Relaxed structures from a DFT study of the etch step (*NH)(*O)SiF2 + HF(g) + HF(g) → (*NH)SiF3 + *OH + HF(g) (HF breaking the Si-O back bond, with a second HF as the proton's relay; once the site has reacted with 1 HF) on amorphous Si2N2O with 1.7 NH2, 3.4 OH and 3.4 NH per nm²

They can include metastable forms, forms that only their symmetry keeps from distorting, and reference structures, such as a clean host or a free molecule. Many lattices were held, and may come from another functional. Learned potentials proposed many of the starting structures, and made any amorphous part.

A slab (3 F, 25 H, 38 N, 17 O and 35 Si atoms), relaxed in r2SCAN+rVV10 with the first 43 atoms held:
118
Lattice="10.922 0 0 0.0679 10.7905 0 0 0 27.5" pbc="T T F"
H 0.708 9.594 6
H 10.115 7.177 6.79
N 0.896 10.101 6.853
H 7.609 5.787 6.981
H 4.85 7.588 7.139
H 3.106 3.447 7.18
H 0.412 4.178 7.151
H 6.426 8.573 7.28
H 3.903 5.499 7.486
H 7.761 3.693 7.649
O 9.733 1.228 7.785
H 4.053 0.94 7.923
N 7.094 8.241 7.956
Si 10.594 10.637 7.956
N 2.712 3.195 8.079
Si 4.576 6.609 8.206
Si 7.427 6.565 8.23
Si 10.137 7.73 8.165
N 9.49 9.339 8.226
N 7.232 0.273 8.261
Si 1.631 9.395 8.302
H 3.095 9.39 8.338
N 7.762 3.069 8.437
Si 1.142 3.917 8.402
H 6.286 0.528 8.525
Si 8.35 1.501 8.583
N 0.922 7.84 8.628
Si 3.59 1.934 8.909
Si 7.85 9.495 8.861
N 6.018 6.035 9.082
N 8.939 6.819 9.06
N 0.775 10.541 9.269
N 3.588 7.161 9.469
O 0.424 2.97 9.571
N 1.164 5.246 9.554
Si 1.85 6.815 9.665
O 4.874 2.335 9.835
O 2.588 1.441 10.069
Si 8.107 3.356 10.133
N 8.503 1.684 10.305
N 9.365 4.446 10.44
Si 9.002 6.091 10.548
Si 0.161 4.258 10.594
Si 1.465 0.43 10.615
N 7.669 9.656 10.61
Si 6.163 5.461 10.72
N 6.687 3.829 10.952
Si 3.832 7.192 11.182
Si 7.784 0.534 11.258
Si 5.584 2.544 11.279
O 10.323 6.621 11.301
N 2.103 7.242 11.349
O 2.443 10.005 11.267
N 7.508 6.331 11.359
O 4.792 5.891 11.507
N 0.471 1.024 11.92
N 6.279 1.092 11.948
Si 1.797 8.758 12.08
N 0.133 9.088 12.123
O 4.394 8.364 12.161
O 4.601 3.283 12.289
N 0.383 4.015 12.338
Si 7.959 9.217 12.318
N 8.815 10.726 12.538
Si 10.406 7.619 12.593
Si 10.48 10.606 12.716
Si 0.838 2.432 12.886
Si 7.951 6.43 13.006
N 8.802 7.919 12.994
Si 5.9 0.194 13.435
N 2.44 2.331 13.403
H 4.213 5.501 13.423
N 6.614 9.35 13.39
Si 3.74 3.398 13.634
Si 10.653 5.033 13.73
N 8.894 5.166 13.706
N 0.333 6.687 13.732
N 2.316 8.623 13.725
Si 3.974 9.006 13.672
N 4.275 10.721 13.729
O 3.56 4.987 13.927
O 10.878 2.13 14.25
N 6.79 6.48 14.241
O 10.706 10.459 14.359
Si 3.239 1.177 14.451
O 6.593 1.004 14.681
Si 6.439 8.138 14.693
O 6.745 3.718 14.784
Si 1.403 7.58 14.77
N 4.378 2.437 14.91
Si 7.618 5.08 14.952
N 4.782 8.286 14.984
N 0.307 4.492 15.244
Si 0.326 0.897 15.251
Si 6.029 2.372 15.373
H 2.822 5.833 15.374
N 2.004 0.665 15.518
H 4.259 7.594 15.512
H 10.957 9.134 15.468
H 10.892 3.628 15.63
N 2.379 6.641 15.819
H 8.253 8.78 15.821
H 0.267 5.217 15.949
O 0.535 8.412 15.884
O 7.339 8.539 16.001
H 2.279 10.73 16.199
N 7.989 5.273 16.581
O 10.501 1.027 16.68
H 9.539 1.06 16.681
H 8.374 6.133 16.944
N 6.437 2.253 17.024
H 8.176 4.478 17.173
H 6.291 1.357 17.469
Si 2.239 6.613 17.49
H 6.125 2.991 17.643
F 0.814 6.164 18.007
F 3.272 5.572 18.07
F 2.545 8.006 18.153

A slab (3 F, 25 H, 38 N, 17 O and 35 Si atoms), relaxed in r2SCAN+rVV10 with the first 43 atoms held:
118
Lattice="10.922 0 0 0.0679 10.7905 0 0 0 27.5" pbc="T T F"
H 0.708 9.594 6
H 10.115 7.177 6.79
N 0.896 10.101 6.853
H 7.609 5.787 6.981
H 4.85 7.588 7.139
H 3.106 3.447 7.18
H 0.412 4.178 7.151
H 6.426 8.573 7.28
H 3.903 5.499 7.486
H 7.761 3.693 7.649
O 9.733 1.228 7.785
H 4.053 0.94 7.923
N 7.094 8.241 7.956
Si 10.594 10.637 7.956
N 2.712 3.195 8.079
Si 4.576 6.609 8.206
Si 7.427 6.565 8.23
Si 10.137 7.73 8.165
N 9.49 9.339 8.226
N 7.232 0.273 8.261
Si 1.631 9.395 8.302
H 3.095 9.39 8.338
N 7.762 3.069 8.437
Si 1.142 3.917 8.402
H 6.286 0.528 8.525
Si 8.35 1.501 8.583
N 0.922 7.84 8.628
Si 3.59 1.934 8.909
Si 7.85 9.495 8.861
N 6.018 6.035 9.082
N 8.939 6.819 9.06
N 0.775 10.541 9.269
N 3.588 7.161 9.469
O 0.424 2.97 9.571
N 1.164 5.246 9.554
Si 1.85 6.815 9.665
O 4.874 2.335 9.835
O 2.588 1.441 10.069
Si 8.107 3.356 10.133
N 8.503 1.684 10.305
N 9.365 4.446 10.44
Si 9.002 6.091 10.548
Si 0.161 4.258 10.594
Si 1.462 0.431 10.612
N 7.657 9.666 10.614
Si 6.161 5.462 10.72
N 6.689 3.83 10.951
Si 3.85 7.193 11.183
Si 7.777 0.541 11.263
Si 5.578 2.558 11.278
O 10.331 6.607 11.303
O 2.439 10.004 11.267
N 7.508 6.33 11.36
N 2.115 7.225 11.363
O 4.797 5.896 11.491
N 0.437 1.021 11.892
N 6.279 1.115 11.969
Si 1.798 8.754 12.08
N 0.132 9.08 12.104
O 4.572 3.324 12.249
O 4.392 8.38 12.157
N 0.393 4.021 12.344
Si 7.954 9.226 12.325
N 8.808 10.732 12.544
Si 10.403 7.617 12.587
Si 10.474 10.596 12.701
Si 0.813 2.412 12.867
Si 7.947 6.44 13.007
N 8.802 7.922 12.973
H 2.695 5.354 13.13
N 2.426 2.269 13.319
Si 5.894 0.209 13.448
N 6.618 9.37 13.411
Si 3.661 3.41 13.557
Si 10.636 5.035 13.741
N 8.887 5.168 13.701
N 0.335 6.691 13.737
N 2.31 8.627 13.727
Si 3.969 9.012 13.67
N 4.273 10.727 13.732
O 3.25 4.959 13.821
O 10.877 2.126 14.247
N 6.813 6.504 14.266
O 10.727 10.446 14.333
Si 3.229 1.19 14.416
O 6.536 1.02 14.729
Si 6.436 8.143 14.701
N 4.341 2.504 14.849
O 6.767 3.734 14.802
Si 1.388 7.603 14.785
Si 7.63 5.103 14.964
N 4.776 8.304 14.988
Si 0.332 0.877 15.234
N 0.278 4.495 15.257
Si 5.979 2.426 15.368
H 2.781 5.831 15.377
N 2.014 0.685 15.509
H 4.259 7.588 15.488
H 10.891 3.616 15.633
H 10.807 9.028 15.576
N 2.375 6.657 15.823
O 0.537 8.406 15.927
H 0.229 5.214 15.968
O 7.405 8.468 15.984
H 2.3 10.755 16.192
H 7.355 9.369 16.315
N 8.005 5.321 16.592
H 9.543 1.017 16.654
O 10.506 1.001 16.664
H 8.379 6.208 16.902
N 6.311 2.344 17.04
H 8.305 4.552 17.173
Si 2.239 6.622 17.494
H 5.959 1.549 17.557
H 6.142 3.186 17.576
F 0.832 6.129 18.023
F 3.305 5.61 18.068
F 2.512 8.021 18.157

A slab (3 F, 25 H, 38 N, 17 O and 35 Si atoms), relaxed in r2SCAN+rVV10 with the first 43 atoms held:
118
Lattice="10.922 0 0 0.0679 10.7905 0 0 0 27.5" pbc="T T F"
H 0.708 9.594 6
H 10.115 7.177 6.79
N 0.896 10.101 6.853
H 7.609 5.787 6.981
H 4.85 7.588 7.139
H 3.106 3.447 7.18
H 0.412 4.178 7.151
H 6.426 8.573 7.28
H 3.903 5.499 7.486
H 7.761 3.693 7.649
O 9.733 1.228 7.785
H 4.053 0.94 7.923
N 7.094 8.241 7.956
Si 10.594 10.637 7.956
N 2.712 3.195 8.079
Si 4.576 6.609 8.206
Si 7.427 6.565 8.23
Si 10.137 7.73 8.165
N 9.49 9.339 8.226
N 7.232 0.273 8.261
Si 1.631 9.395 8.302
H 3.095 9.39 8.338
N 7.762 3.069 8.437
Si 1.142 3.917 8.402
H 6.286 0.528 8.525
Si 8.35 1.501 8.583
N 0.922 7.84 8.628
Si 3.59 1.934 8.909
Si 7.85 9.495 8.861
N 6.018 6.035 9.082
N 8.939 6.819 9.06
N 0.775 10.541 9.269
N 3.588 7.161 9.469
O 0.424 2.97 9.571
N 1.164 5.246 9.554
Si 1.85 6.815 9.665
O 4.874 2.335 9.835
O 2.588 1.441 10.069
Si 8.107 3.356 10.133
N 8.503 1.684 10.305
N 9.365 4.446 10.44
Si 9.002 6.091 10.548
Si 0.161 4.258 10.594
Si 1.461 0.435 10.619
N 7.658 9.666 10.611
Si 6.157 5.457 10.716
N 6.692 3.827 10.951
Si 3.828 7.163 11.195
Si 7.773 0.543 11.261
Si 5.575 2.558 11.282
O 10.33 6.623 11.286
N 2.093 7.246 11.347
O 2.437 10.024 11.301
N 7.508 6.323 11.358
O 4.799 5.885 11.483
N 0.452 1.045 11.918
N 6.274 1.108 11.97
Si 1.802 8.756 12.093
N 0.136 9.109 12.126
O 4.376 8.363 12.157
O 4.588 3.322 12.261
Si 7.956 9.227 12.314
N 0.395 4.023 12.356
N 8.809 10.734 12.538
Si 10.394 7.643 12.559
Si 10.473 10.624 12.717
Si 0.861 2.428 12.89
Si 7.948 6.434 12.999
N 8.796 7.92 12.963
N 2.468 2.302 13.358
N 6.626 9.359 13.402
Si 5.907 0.196 13.451
Si 3.726 3.437 13.605
Si 10.643 5.073 13.678
N 8.896 5.157 13.69
N 0.301 6.704 13.698
N 2.307 8.592 13.746
Si 3.964 8.972 13.675
O 3.456 4.999 13.811
N 4.297 10.681 13.777
O 0.032 2.192 14.308
N 6.827 6.489 14.271
Si 3.264 1.18 14.429
O 10.704 10.515 14.355
H 3.031 5.417 14.598
O 6.609 0.985 14.72
Si 6.448 8.138 14.682
N 4.411 2.445 14.845
Si 1.347 7.556 14.772
O 6.796 3.718 14.871
Si 7.648 5.092 14.959
N 4.764 8.184 14.963
H 4.41 7.246 15.124
Si 0.373 0.907 15.27
Si 6.026 2.369 15.386
N 0.139 4.654 15.364
N 2.044 0.642 15.497
H 0.068 3.647 15.492
H 10.878 9.108 15.463
N 2.226 6.431 15.744
H 10.246 5.028 15.878
O 0.504 8.418 15.871
O 7.392 8.507 15.968
H 7.56 9.446 16.098
H 2.322 10.67 16.134
H 2.899 6.926 16.327
F 2.139 3.616 16.379
N 8.231 5.317 16.529
O 10.568 1.039 16.707
H 9.608 1.106 16.727
Si 1.664 5.109 16.734
H 8.381 6.248 16.894
N 6.351 2.237 17.058
H 8.112 4.627 17.255
H 6.141 1.35 17.498
H 5.996 2.977 17.653
F 0.433 5.237 17.75
F 2.821 5.341 17.86

A slab (4 F, 26 H, 38 N, 17 O and 35 Si atoms), relaxed in r2SCAN+rVV10 with the first 43 atoms held:
120
Lattice="10.922 0 0 0.0679 10.7905 0 0 0 27.5" pbc="T T F"
H 0.708 9.594 6
H 10.115 7.177 6.79
N 0.896 10.101 6.853
H 7.609 5.787 6.981
H 4.85 7.588 7.139
H 3.106 3.447 7.18
H 0.412 4.178 7.151
H 6.426 8.573 7.28
H 3.903 5.499 7.486
H 7.761 3.693 7.649
O 9.733 1.228 7.785
H 4.053 0.94 7.923
N 7.094 8.241 7.956
Si 10.594 10.637 7.956
N 2.712 3.195 8.079
Si 4.576 6.609 8.206
Si 7.427 6.565 8.23
Si 10.137 7.73 8.165
N 9.49 9.339 8.226
N 7.232 0.273 8.261
Si 1.631 9.395 8.302
H 3.095 9.39 8.338
N 7.762 3.069 8.437
Si 1.142 3.917 8.402
H 6.286 0.528 8.525
Si 8.35 1.501 8.583
N 0.922 7.84 8.628
Si 3.59 1.934 8.909
Si 7.85 9.495 8.861
N 6.018 6.035 9.082
N 8.939 6.819 9.06
N 0.775 10.541 9.269
N 3.588 7.161 9.469
O 0.424 2.97 9.571
N 1.164 5.246 9.554
Si 1.85 6.815 9.665
O 4.874 2.335 9.835
O 2.588 1.441 10.069
Si 8.107 3.356 10.133
N 8.503 1.684 10.305
N 9.365 4.446 10.44
Si 9.002 6.091 10.548
Si 0.161 4.258 10.594
Si 1.458 0.433 10.614
N 7.658 9.667 10.615
Si 6.158 5.464 10.719
N 6.69 3.831 10.953
Si 3.834 7.169 11.188
Si 7.781 0.541 11.265
Si 5.574 2.567 11.281
O 10.332 6.608 11.301
N 2.102 7.243 11.349
O 2.443 10.018 11.277
N 7.508 6.33 11.354
O 4.79 5.878 11.491
N 0.435 1.022 11.9
N 6.282 1.123 11.981
O 4.407 8.353 12.149
Si 1.801 8.761 12.077
N 0.136 9.091 12.117
O 4.579 3.376 12.254
N 0.394 4.01 12.34
Si 7.963 9.218 12.324
N 8.807 10.731 12.546
Si 10.414 7.622 12.582
Si 10.473 10.602 12.724
Si 0.816 2.408 12.873
Si 7.957 6.439 12.994
N 8.812 7.916 12.97
N 2.443 2.262 13.3
Si 5.919 0.166 13.439
N 6.633 9.333 13.417
Si 3.673 3.383 13.56
Si 10.665 5.043 13.711
N 8.915 5.17 13.681
N 0.342 6.698 13.731
N 2.328 8.62 13.72
Si 3.991 8.981 13.653
N 4.299 10.696 13.689
O 3.313 4.864 14.113
N 6.814 6.467 14.244
O 10.922 2.137 14.277
Si 3.241 1.133 14.361
O 10.717 10.465 14.353
O 6.586 0.976 14.727
O 6.853 3.67 14.714
Si 6.456 8.11 14.731
N 4.378 2.427 14.81
Si 1.401 7.599 14.771
Si 7.659 5.086 14.922
N 4.795 8.303 14.982
Si 6.006 2.401 15.213
N 0.312 4.532 15.235
Si 0.354 0.875 15.271
N 2.052 0.635 15.455
H 0.134 3.619 15.614
H 4.269 7.7 15.599
H 10.82 9.024 15.565
Si 3.215 5.229 15.687
N 2.39 6.678 15.849
H 0.25 5.249 15.945
O 0.556 8.406 15.915
O 7.395 8.344 16.03
H 2.336 10.691 16.121
F 4.71 5.382 16.243
N 7.986 5.246 16.579
H 7.202 9.109 16.614
O 10.678 1.007 16.737
F 2.683 4.094 16.654
H 2.195 6.969 16.803
H 8.109 6.203 16.897
H 9.728 1.087 16.999
N 6.189 2.499 17.009
H 8.654 4.629 17.021
H 7.153 2.079 17.308
H 6.152 3.48 17.3
H 5.473 1.977 17.512
F 8.312 1.315 17.615
H 7.513 0.234 17.68
F 6.841 10.343 17.68

A slab (2 F, 24 H, 38 N, 17 O and 35 Si atoms), relaxed in r2SCAN+rVV10 with the first 43 atoms held:
116
Lattice="10.922 0 0 0.0679 10.7905 0 0 0 27.5" pbc="T T F"
H 0.708 9.594 6
H 10.115 7.177 6.79
N 0.896 10.101 6.853
H 7.609 5.787 6.981
H 4.85 7.588 7.139
H 3.106 3.447 7.18
H 0.412 4.178 7.151
H 6.426 8.573 7.28
H 3.903 5.499 7.486
H 7.761 3.693 7.649
O 9.733 1.228 7.785
H 4.053 0.94 7.923
N 7.094 8.241 7.956
Si 10.594 10.637 7.956
N 2.712 3.195 8.079
Si 4.576 6.609 8.206
Si 7.427 6.565 8.23
Si 10.137 7.73 8.165
N 9.49 9.339 8.226
N 7.232 0.273 8.261
Si 1.631 9.395 8.302
H 3.095 9.39 8.338
N 7.762 3.069 8.437
Si 1.142 3.917 8.402
H 6.286 0.528 8.525
Si 8.35 1.501 8.583
N 0.922 7.84 8.628
Si 3.59 1.934 8.909
Si 7.85 9.495 8.861
N 6.018 6.035 9.082
N 8.939 6.819 9.06
N 0.775 10.541 9.269
N 3.588 7.161 9.469
O 0.424 2.97 9.571
N 1.164 5.246 9.554
Si 1.85 6.815 9.665
O 4.874 2.335 9.835
O 2.588 1.441 10.069
Si 8.107 3.356 10.133
N 8.503 1.684 10.305
N 9.365 4.446 10.44
Si 9.002 6.091 10.548
Si 0.161 4.258 10.594
Si 1.465 0.429 10.612
N 7.656 9.668 10.609
Si 6.16 5.464 10.72
N 6.689 3.831 10.952
Si 3.834 7.164 11.189
Si 7.774 0.544 11.263
Si 5.57 2.57 11.285
O 10.333 6.607 11.299
O 2.447 10.01 11.271
N 7.508 6.331 11.359
N 2.102 7.237 11.351
O 4.791 5.875 11.491
N 0.454 1.022 11.905
N 6.276 1.122 11.975
Si 1.805 8.756 12.076
N 0.139 9.088 12.111
O 4.399 8.348 12.155
O 4.577 3.368 12.264
N 0.399 4.008 12.338
Si 7.962 9.216 12.31
N 8.809 10.728 12.538
Si 10.414 7.62 12.579
Si 10.475 10.601 12.704
Si 0.842 2.415 12.873
Si 7.96 6.432 13.002
N 8.811 7.917 12.967
N 2.455 2.271 13.348
Si 5.907 0.179 13.438
N 6.622 9.339 13.387
Si 3.722 3.366 13.607
Si 10.657 5.036 13.708
N 8.905 5.158 13.684
N 0.335 6.693 13.73
N 2.323 8.616 13.724
Si 3.986 8.98 13.658
N 4.286 10.691 13.704
O 3.367 4.855 14.149
O 10.918 2.135 14.265
N 6.827 6.477 14.262
O 10.712 10.456 14.341
Si 3.254 1.139 14.408
O 6.601 0.943 14.727
Si 6.459 8.122 14.689
N 4.415 2.393 14.841
O 6.807 3.675 14.765
Si 1.4 7.586 14.768
Si 7.642 5.064 14.94
N 4.804 8.304 14.987
Si 0.352 0.872 15.238
N 0.321 4.525 15.227
Si 6.05 2.355 15.352
N 2.032 0.639 15.497
H 10.83 9.027 15.517
H 0.098 3.623 15.608
H 4.297 7.659 15.577
Si 3.235 5.231 15.716
H 0.231 5.243 15.934
N 2.384 6.673 15.851
O 0.546 8.407 15.903
O 7.441 8.472 15.957
H 2.3 10.66 16.128
H 7.502 9.413 16.154
F 4.705 5.44 16.304
N 8.04 5.261 16.566
O 10.536 1.01 16.675
H 9.576 1.084 16.664
F 2.688 4.099 16.675
H 2.197 6.976 16.802
H 8.4 6.149 16.886
N 6.403 2.308 17.022
H 8.342 4.484 17.134
H 6.218 3.163 17.533
H 6.049 1.524 17.554

A slab (4 F, 26 H, 38 N, 17 O and 35 Si atoms), relaxed in r2SCAN+rVV10 with the first 43 atoms held:
120
Lattice="10.922 0 0 0.0679 10.7905 0 0 0 27.5" pbc="T T F"
H 0.708 9.594 6
H 10.115 7.177 6.79
N 0.896 10.101 6.853
H 7.609 5.787 6.981
H 4.85 7.588 7.139
H 3.106 3.447 7.18
H 0.412 4.178 7.151
H 6.426 8.573 7.28
H 3.903 5.499 7.486
H 7.761 3.693 7.649
O 9.733 1.228 7.785
H 4.053 0.94 7.923
N 7.094 8.241 7.956
Si 10.594 10.637 7.956
N 2.712 3.195 8.079
Si 4.576 6.609 8.206
Si 7.427 6.565 8.23
Si 10.137 7.73 8.165
N 9.49 9.339 8.226
N 7.232 0.273 8.261
Si 1.631 9.395 8.302
H 3.095 9.39 8.338
N 7.762 3.069 8.437
Si 1.142 3.917 8.402
H 6.286 0.528 8.525
Si 8.35 1.501 8.583
N 0.922 7.84 8.628
Si 3.59 1.934 8.909
Si 7.85 9.495 8.861
N 6.018 6.035 9.082
N 8.939 6.819 9.06
N 0.775 10.541 9.269
N 3.588 7.161 9.469
O 0.424 2.97 9.571
N 1.164 5.246 9.554
Si 1.85 6.815 9.665
O 4.874 2.335 9.835
O 2.588 1.441 10.069
Si 8.107 3.356 10.133
N 8.503 1.684 10.305
N 9.365 4.446 10.44
Si 9.002 6.091 10.548
Si 0.161 4.258 10.594
Si 1.465 0.429 10.613
N 7.662 9.659 10.606
Si 6.158 5.463 10.72
N 6.688 3.829 10.955
Si 3.834 7.162 11.191
Si 7.779 0.535 11.252
Si 5.572 2.562 11.279
O 10.335 6.595 11.304
O 2.451 10.01 11.269
N 7.506 6.331 11.357
N 2.103 7.234 11.352
O 4.787 5.868 11.492
N 0.454 1.02 11.905
N 6.265 1.099 11.937
Si 1.808 8.756 12.073
N 0.142 9.08 12.089
O 4.396 8.346 12.16
O 4.59 3.336 12.293
N 0.394 3.999 12.347
Si 7.968 9.218 12.308
N 8.814 10.729 12.529
Si 10.421 7.617 12.578
Si 10.48 10.591 12.698
Si 0.823 2.401 12.896
Si 7.959 6.448 12.997
N 8.818 7.922 12.964
Si 5.892 0.162 13.396
N 2.442 2.269 13.371
N 6.622 9.336 13.379
Si 3.7 3.366 13.613
Si 10.663 5.038 13.717
N 8.913 5.167 13.672
N 0.341 6.694 13.737
N 2.321 8.621 13.726
Si 3.986 8.979 13.667
N 4.277 10.701 13.708
O 3.381 4.867 14.142
O 10.903 2.105 14.286
N 6.831 6.488 14.265
O 10.735 10.417 14.317
Si 3.229 1.13 14.437
O 6.61 0.991 14.628
O 6.788 3.704 14.647
Si 6.483 8.15 14.718
Si 1.399 7.6 14.776
N 4.386 2.412 14.889
Si 7.654 5.077 14.9
N 4.82 8.307 14.979
Si 6.042 2.385 15.191
Si 0.305 0.825 15.27
N 0.245 4.517 15.252
N 2.008 0.659 15.528
H 0.247 3.581 15.608
H 10.773 8.961 15.598
Si 3.29 5.272 15.704
H 4.312 7.792 15.682
H 0.491 5.219 15.931
N 2.395 6.682 15.851
O 0.549 8.384 15.933
O 7.477 8.449 15.964
H 2.243 0.003 16.267
F 4.766 5.455 16.281
H 7.643 9.36 16.28
N 8.057 5.115 16.566
O 10.469 0.892 16.678
F 2.723 4.142 16.658
H 9.541 0.576 16.796
H 9.005 4.801 16.753
H 2.198 6.973 16.805
N 6.525 2.371 16.94
H 7.95 6.039 16.978
F 7.924 0.16 17.107
H 7.255 1.598 17.051
H 6.906 3.289 17.213
H 6.618 10.668 17.453
H 5.766 2.089 17.563
F 5.647 10.682 17.591

A slab (4 F, 26 H, 38 N, 17 O and 35 Si atoms), relaxed in r2SCAN+rVV10 with the first 43 atoms held:
120
Lattice="10.922 0 0 0.0679 10.7905 0 0 0 27.5" pbc="T T F"
H 0.708 9.594 6
H 10.115 7.177 6.79
N 0.896 10.101 6.853
H 7.609 5.787 6.981
H 4.85 7.588 7.139
H 3.106 3.447 7.18
H 0.412 4.178 7.151
H 6.426 8.573 7.28
H 3.903 5.499 7.486
H 7.761 3.693 7.649
O 9.733 1.228 7.785
H 4.053 0.94 7.923
N 7.094 8.241 7.956
Si 10.594 10.637 7.956
N 2.712 3.195 8.079
Si 4.576 6.609 8.206
Si 7.427 6.565 8.23
Si 10.137 7.73 8.165
N 9.49 9.339 8.226
N 7.232 0.273 8.261
Si 1.631 9.395 8.302
H 3.095 9.39 8.338
N 7.762 3.069 8.437
Si 1.142 3.917 8.402
H 6.286 0.528 8.525
Si 8.35 1.501 8.583
N 0.922 7.84 8.628
Si 3.59 1.934 8.909
Si 7.85 9.495 8.861
N 6.018 6.035 9.082
N 8.939 6.819 9.06
N 0.775 10.541 9.269
N 3.588 7.161 9.469
O 0.424 2.97 9.571
N 1.164 5.246 9.554
Si 1.85 6.815 9.665
O 4.874 2.335 9.835
O 2.588 1.441 10.069
Si 8.107 3.356 10.133
N 8.503 1.684 10.305
N 9.365 4.446 10.44
Si 9.002 6.091 10.548
Si 0.161 4.258 10.594
Si 1.461 0.434 10.615
N 7.659 9.664 10.614
Si 6.154 5.46 10.714
N 6.69 3.831 10.953
Si 3.834 7.17 11.19
Si 7.777 0.542 11.264
Si 5.574 2.562 11.284
N 7.501 6.336 11.344
O 10.329 6.602 11.305
O 2.443 10.013 11.274
N 2.102 7.238 11.351
O 4.791 5.879 11.491
N 0.449 1.027 11.907
N 6.277 1.115 11.967
Si 1.798 8.757 12.072
N 0.131 9.083 12.097
O 4.402 8.353 12.158
O 4.592 3.366 12.27
N 0.388 4.009 12.349
Si 7.963 9.224 12.322
N 8.813 10.729 12.541
Si 10.411 7.621 12.58
Si 10.48 10.6 12.709
Si 0.828 2.411 12.894
Si 7.946 6.44 12.978
N 8.805 7.913 12.974
N 2.45 2.285 13.341
N 6.631 9.347 13.414
Si 5.914 0.203 13.457
Si 3.723 3.368 13.604
N 8.883 5.143 13.647
Si 10.643 5.039 13.71
N 0.332 6.689 13.729
N 2.319 8.617 13.721
Si 3.978 9 13.655
N 4.287 10.707 13.705
O 3.406 4.877 14.133
N 6.802 6.455 14.239
O 10.915 2.132 14.29
O 10.753 10.435 14.324
Si 3.241 1.149 14.414
O 6.605 1.005 14.705
Si 6.445 8.117 14.691
Si 1.393 7.596 14.768
N 4.391 2.408 14.851
O 6.849 3.661 14.95
Si 7.638 5.051 14.872
N 4.795 8.31 14.978
Si 0.323 0.852 15.27
N 0.065 4.588 15.324
N 2.026 0.662 15.499
Si 5.986 2.331 15.455
H 4.276 7.754 15.64
H 10.837 9.036 15.573
H 0.034 3.65 15.685
Si 3.332 5.279 15.695
H 0.73 5.147 15.837
N 2.366 6.647 15.84
O 0.542 8.384 15.918
O 7.421 8.342 15.991
H 2.322 10.784 16.227
H 9.4 5.326 16.299
F 4.789 5.534 16.278
H 7.495 9.239 16.338
N 8.373 5.417 16.465
O 10.426 0.822 16.636
F 2.761 4.137 16.628
H 8.175 6.383 16.746
H 2.146 6.915 16.797
N 6.012 2.205 17.126
H 10.438 1.613 17.233
H 8.173 4.705 17.277
H 5.14 2.295 17.626
H 6.799 2.546 17.675
F 10.396 3.047 17.901
H 9.389 3.299 18.114
F 8.208 3.656 18.238

A slab (2 F, 24 H, 38 N, 17 O and 35 Si atoms), relaxed in r2SCAN+rVV10 with the first 43 atoms held:
116
Lattice="10.922 0 0 0.0679 10.7905 0 0 0 27.5" pbc="T T F"
H 0.708 9.594 6
H 10.115 7.177 6.79
N 0.896 10.101 6.853
H 7.609 5.787 6.981
H 4.85 7.588 7.139
H 3.106 3.447 7.18
H 0.412 4.178 7.151
H 6.426 8.573 7.28
H 3.903 5.499 7.486
H 7.761 3.693 7.649
O 9.733 1.228 7.785
H 4.053 0.94 7.923
N 7.094 8.241 7.956
Si 10.594 10.637 7.956
N 2.712 3.195 8.079
Si 4.576 6.609 8.206
Si 7.427 6.565 8.23
Si 10.137 7.73 8.165
N 9.49 9.339 8.226
N 7.232 0.273 8.261
Si 1.631 9.395 8.302
H 3.095 9.39 8.338
N 7.762 3.069 8.437
Si 1.142 3.917 8.402
H 6.286 0.528 8.525
Si 8.35 1.501 8.583
N 0.922 7.84 8.628
Si 3.59 1.934 8.909
Si 7.85 9.495 8.861
N 6.018 6.035 9.082
N 8.939 6.819 9.06
N 0.775 10.541 9.269
N 3.588 7.161 9.469
O 0.424 2.97 9.571
N 1.164 5.246 9.554
Si 1.85 6.815 9.665
O 4.874 2.335 9.835
O 2.588 1.441 10.069
Si 8.107 3.356 10.133
N 8.503 1.684 10.305
N 9.365 4.446 10.44
Si 9.002 6.091 10.548
Si 0.161 4.258 10.594
Si 1.464 0.43 10.613
N 7.652 9.668 10.608
Si 6.16 5.464 10.72
N 6.69 3.832 10.951
Si 3.835 7.164 11.188
Si 7.772 0.545 11.262
Si 5.571 2.572 11.284
O 10.334 6.604 11.3
O 2.448 10.013 11.273
N 7.509 6.331 11.358
N 2.103 7.237 11.351
O 4.791 5.876 11.492
N 0.449 1.021 11.905
N 6.277 1.126 11.977
Si 1.805 8.757 12.074
N 0.139 9.087 12.102
O 4.403 8.348 12.152
O 4.574 3.374 12.257
N 0.392 4.005 12.342
Si 7.96 9.217 12.308
N 8.807 10.728 12.534
Si 10.413 7.622 12.577
Si 10.471 10.597 12.699
Si 0.835 2.41 12.879
Si 7.957 6.436 13.003
N 8.81 7.919 12.965
N 2.453 2.268 13.335
Si 5.915 0.186 13.443
N 6.626 9.344 13.392
Si 3.712 3.369 13.595
Si 10.654 5.041 13.708
N 8.903 5.164 13.688
N 0.334 6.699 13.731
N 2.327 8.616 13.723
Si 3.992 8.98 13.654
N 4.294 10.691 13.7
O 3.346 4.853 14.143
O 10.929 2.117 14.281
N 6.82 6.479 14.256
O 10.703 10.437 14.335
Si 3.257 1.138 14.392
O 6.603 0.957 14.73
O 6.774 3.682 14.735
Si 6.463 8.126 14.689
N 4.401 2.401 14.833
Si 1.403 7.586 14.768
Si 7.634 5.053 14.931
N 4.805 8.304 14.985
Si 0.356 0.837 15.231
N 0.319 4.523 15.228
Si 6.032 2.363 15.349
N 2.044 0.611 15.477
H 10.815 9.004 15.546
H 0.027 3.623 15.569
H 4.295 7.652 15.565
Si 3.216 5.219 15.712
H 0.119 5.221 15.936
N 2.387 6.672 15.851
O 0.565 8.412 15.915
O 7.45 8.479 15.953
H 2.309 10.563 16.016
H 7.636 9.418 16.064
F 4.693 5.408 16.299
N 8.111 5.184 16.54
O 10.48 0.894 16.644
F 2.675 4.093 16.686
H 2.175 6.957 16.802
N 6.303 2.338 17.035
H 8.252 6.092 16.957
H 7.826 4.472 17.197
H 0.063 1.169 17.412
H 6.396 1.44 17.487
H 5.72 2.946 17.596
